First-principles data

Task: estimate the r²SCAN result for Ga substituting for Sn in Cu2Sn [P4/nmm] (sublattice concentration 1/8).
Answer: unit cell dimension a 3.865 Å, c lattice constant 6.192 Å, mean distance between the dopant and its 9 nearest neighbours 2.651 Å and relative variation of the volume per atom -1.769 %

Task: estimate the GGA-PBEsol result for the (110) surface of Y3RhPd2InSn2 [Amm2] (3.6 Å film).
Answer: γ_surf 1.32 J m-2

Task: estimate the HSE result for a (0 1 0)-oriented surface of Sc6Cu5Zn [Cmmm] (thickness t = 13.7 Å).
Answer: vacuum work function 3.64 eV

Q: What does GGA-PBEsol give for K2BiSbS2Se2 [Cm]?
A: The hole conductivity effective mass (directional harmonic mean) is 0.917 m_0 and the formation energy referenced to the Cm phases of KBiSSe and KSbSSe is 1.784 meV atom⁻¹.

Q: What does MACE-MPA-0 (machine-learned potential) give for Fe substituting for Mn in Mn2Cr3GaS8 [R-3m] (1 in 4)?
A: The energy of substitution is 1.04 eV.

Task: estimate the LDA result for Bi substituting for Sb (site 3 of 3) in Ga6AlAs4Sb3 [Cm] (sublattice concentration 1/9) (remark: doubtful: it includes the strain energy of another functional's geometry).
Answer: energy of substitution 0.47 eV

Task: estimate the mTASK result for a (1 0 1)-oriented surface of ZrTa2Fe3 [P4/mmm] (thickness t = 11.6 Å).
Answer: vacuum work function 3.39 eV

Task: estimate the HSE result for ScVAsPO8 [Cm].
Answer: magnetization M 0.17 μB per atom

Task: estimate the r²SCAN result for a (100) thin film of CaMgGa2Al (about 11 Å thick, with tin in place of the outermost aluminum).
Answer: electronic DOS in a window of about ±0.2 eV centered on the Fermi energy 0.378 states/eV per atom

Task: estimate the GGA-PBEsol result for N substituting for O (6-fold site) in Ca6PtO8 [Fm-3m] (sublattice concentration 1/32).
Answer: energy of substitution 5.80 eV

Task: estimate the GGA-PBEsol result for Ba3In2Bi2Sb2 [Cm].
Answer: heat of formation -0.71 eV per atom

Q: What does r²SCAN+D3(BJ) give for P substituting for Te in Ti3S5Te [P3m1] (sublattice concentration 1/4)?
A: The electronic DOS in a window of about ±0.4 eV centered on the Fermi energy is 0.267 states/eV per atom.

Q: What does GGA-PBEsol give for Pt substituting for Ir in CoIrSi4 [P4/mmm] (1 in 4)?
A: The energy of substitution is -0.08 eV.

Q: What does GW (G₀W₀@HSE06) give for S substituting for Se (site 2 of 5) in Cd5ZnSe5Te [P1] (1 in 10)?
A: The theoretical maximum gap around the Fermi energy is 1.686 eV and the theoretical gap between the highest occupied and lowest unoccupied levels is 1.686 eV.

Task: estimate the HSE result for Pb substituting for Si (next to 4 Hf and 4 Si) in C49 HfSi2 (with 5% lead).
Answer: electronic DOS in a window of about ±0.4 eV centered on the Fermi energy 0.226 states/eV per atom

Q: What does MACE-MPA-0 (machine-learned potential) give for Ta substituting for Zr (site 1 of 2) in Zr2WTi2C5 [R3m] (sublattice concentration 1/8)?
A: The energy of substitution is -0.22 eV.

Task: estimate the r²SCAN+rVV10 result for a (1 0 0)-oriented surface of RuCoNi [C2/m] (thickness t = 20.9 Å).
Answer: electronic DOS in a window of about ±0.2 eV centered on the Fermi energy 1.153 states/eV per atom, spin polarization near EF -8.44 % and maximum site-projected spin moment 2.054 Bohr magnetons

Task: estimate the GGA-PBEsol result for W substituting for Al in AlSb [F-43m] (sublattice concentration 1/27) (remark: doubtful).
Answer: energy of substitution 4.23 eV

Task: estimate the GGA-PBEsol result for a neutral H interstitial in TiNbZn2 [P4/mmm] (32-atom cell, from the pure elements).
Answer: formation energy -0.45 eV

Q: What does MS0 give for a neutral Pd vacancy (13-fold site) in Pd3Al [P4/mbm] (32-atom cell, Pd-rich) (remark: doubtful: it includes the strain energy of another functional's geometry)?
A: The formation energy is 1.70 eV.

Q: What does r²SCAN give for a (1 0 0)-oriented surface of PuOBr [P4/nmm] (thickness t = 6.1 Å) (remark: doubtful)?
A: The electronic DOS in a window of about ±0.2 eV centered on the Fermi energy is 0.966 states/eV per atom and the spin polarization near EF is 100 %.

Q: What does HSEsol give for a (1 1 0)-oriented surface of ordered LiBr0.5I0.5 [I-42d] (thickness t = 4.3 Å)?
A: The theoretical min. direct gap is 5.922 eV.

Q: What does GGA-PBEsol give for the (110) surface of CrMn2C [Cmcm] (12.6 Å film) (remark: doubtful)?
A: The vacuum work function is 4.26 eV.

Task: estimate the HSE result for a (1 1 0)-oriented surface of HfTi2C2N [I4mm] (thickness t = 4.4 Å) (remark: doubtful: it includes the strain energy of another functional's geometry).
Answer: γ_surf 1.70 J m-2

Task: estimate the HSE result for a (0 0 1)-oriented surface of La2Au4Ag3 [Fmmm] (thickness t = 7.2 Å) (remark: doubtful: it includes the strain energy of another functional's geometry).
Answer: γ_surf 0.82 J m-2

Task: estimate the r²SCAN+D3(BJ) result for 6R-TaSe2 [R3m].
Answer: electronic DOS in a window of about ±0.4 eV centered on the Fermi energy 0.534 states/eV per atom

Q: What does GGA-PBEsol give for a (11-20) thin film of TiZnGa (about 8 Å thick, with aluminum in place of the outermost gallium)?
A: The electronic DOS in a window of about ±0.2 eV centered on the Fermi energy is 0.738 states/eV per atom.

Task: estimate the MS1 result for BaPbHfZrO6 [F-43m] (remark: doubtful: it includes the strain energy of another functional's geometry).
Answer: formation energy referenced to the Fm-3m phases of BaPbHf2O6 and BaPbZr2O6 -0.310 meV atom⁻¹

Task: estimate the HSE12s result for Ag8Si [C2/m].
Answer: theoretical electronic band gap 0.00 eV

Q: What does LDA give for the (100) surface of CrFe3Ir4 [I4/mmm] (3.7 Å film) (remark: doubtful: it includes the strain energy of another functional's geometry)?
A: The γ_surf is 3.64 J m-2.

Task: estimate the r²SCAN result for Cr substituting for W (3-fold site) in Nb2WAlC2 [P3m1] (sublattice concentration 1/8) (remark: doubtful: the cells may differ in a second way, such as a distortion that only some of them made, so their differences needn't come from the stated change).
Answer: energy of substitution 0.11 eV

Task: estimate the HSE result for Hf2TiGa2 [P4/mbm].
Answer: magnetization M 0.46 μB per atom